DFT results

According to DFT (LDA), HfInTi2 (P4/mmm, No. 123) (remark: doubtful) has a mean Fermi velocity of 2.352 10⁵ m/s.
At the v2-sregTM level, L12 CrPt3 (remark: doubtful) shows a mean Fermi velocity of 2.889 10⁵ m/s.
At the rMS-RPBEl level, Ga2Zr (P6/mmm, No. 191) (remark: doubtful) shows a mean Fermi velocity of 4.941 10⁵ m/s.
At the DFT-r2SCAN level, Ba2IrCu (R3m) (remark: doubtful) shows a mean Fermi velocity of 2.715 10⁵ m/s.
At the WC level, AlIn2 (P4/mmm, No. 123) (remark: doubtful) shows a mean Fermi velocity of 9.893 10⁵ m/s.
At the DFT-PBEsol level, Ba3Ca (Fm-3m, No. 225) (remark: doubtful) shows a mean Fermi velocity of 2.094 10⁵ m/s.
At the DFT-PBEsol level, AlYZr2 (P4/mmm, No. 123) (remark: doubtful) shows a mean Fermi velocity of 2.309 10⁵ m/s.
At the DFT-HSE06 level, NiCuAl2 (R3m) (remark: doubtful) shows a mean Fermi velocity of 7.859 10⁵ m/s.
According to DFT-HSE06, AuLa2 (Fm-3m, No. 225) (remark: doubtful) has a mean Fermi velocity of 3.974 10⁵ m/s.
According to DFT-r2SCAN, TiW (Fd-3m, No. 227) (remark: doubtful) has a mean Fermi velocity of 4.243 10⁵ m/s.
At the WC level, MgCu2Sn (P4/mmm) (remark: doubtful) shows a mean Fermi velocity of 10.36 10⁵ m/s.
At the rev-vdW-DF2 level, Pd3Rh (Pm-3m) (on the lattice of Pd3Ag) (remark: doubtful) shows a mean Fermi velocity of 2.406 10⁵ m/s.
According to DFT-PBEsol, Ag2AlCu (I4/mmm, No. 139) (remark: doubtful) has a mean Fermi velocity of 12.02 10⁵ m/s.
According to DFT-r2SCAN, GeMoO2 (R-3m, No. 166) (uniaxially strained by -1% along [11-20]) has a mean Fermi velocity of 6.546 10⁵ m/s, an energy relative to the unstrained cell of 0.501 meV/atom and a uniaxial stress, positive in tension of -1.812 GPa.
At the WC level, CoRuSc2 (Fm-3m, No. 225) shows a mean Fermi velocity of 5.310 10⁵ m/s.
According to DFT-PBEsol, Cu2NiPt (I4/mmm, No. 139) (remark: doubtful) has a mean Fermi velocity of 2.754 10⁵ m/s.
According to DFT-HSE06, L10 AuCu (P4/mmm) (-1.6% uniaxial strain along [001]) (remark: doubtful) has a mean Fermi velocity of 12.46 10⁵ m/s.
According to DFT-HSE06, AgCaLaMg (P4mm, No. 99) (remark: doubtful) has a mean Fermi velocity of 3.980 10⁵ m/s.
According to WC, BaRh2Cd (R-3m) (remark: doubtful) has a mean Fermi velocity of 2.195 10⁵ m/s.
According to DFT-r2SCAN, Al2VZr (P4/mmm, No. 123) (remark: doubtful) has a mean Fermi velocity of 3.907 10⁵ m/s.
According to HSE12+SOC, BaCuSrZn (R3m, No. 160) (remark: doubtful) has a mean Fermi velocity of 5.081 10⁵ m/s.
According to BEEF-vdW, LaTi3 (Cmmm, No. 65) (remark: doubtful) has a mean Fermi velocity of 2.141 10⁵ m/s.
According to v2-sregTM, AgAl2Zn (P4/mmm, No. 123) (remark: doubtful) has a mean Fermi velocity of 10.59 10⁵ m/s.
At the DFT-HSE06 level, B2 ScZn (Pm-3m) (remark: doubtful) shows a mean Fermi velocity of 5.689 10⁵ m/s.
According to WC, GeLa3 (Pm-3m, No. 221) (remark: doubtful) has a mean Fermi velocity of 3.491 10⁵ m/s.
According to LDA+SOC, Cd2PtAg (P4/mmm) (remark: doubtful) has a mean Fermi velocity of 8.304 10⁵ m/s.
According to WC, gallium monoarsenide (P6_3/mmc, No. 194) (remark: doubtful) has a mean Fermi velocity of 8.454 10⁵ m/s.
According to rev-vdW-DF2, Ca2CuIn (P4/mmm, No. 123) (in the unit cell of Ca2AgIn) (remark: doubtful) has a mean Fermi velocity of 4.750 10⁵ m/s.
At the DFT-PBEsol level, AlBa2Ga (R3m, No. 160) (ε_biax = +1.5% in the (0001) plane) (remark: doubtful) shows a mean Fermi velocity of 2.336 10⁵ m/s.
According to HISS, MgPd2V (P4/mmm, No. 123) (remark: doubtful) has a mean Fermi velocity of 5.173 10⁵ m/s.
At the TPSS level, Mg2NiZn (P4/mmm, No. 123) (remark: doubtful) shows a mean Fermi velocity of 7.674 10⁵ m/s.
At the DFT-r2SCAN level, MgPdRhY (F-43m, No. 216) (in the unit cell of MgYPdAu) shows a mean Fermi velocity of 4.854 10⁵ m/s.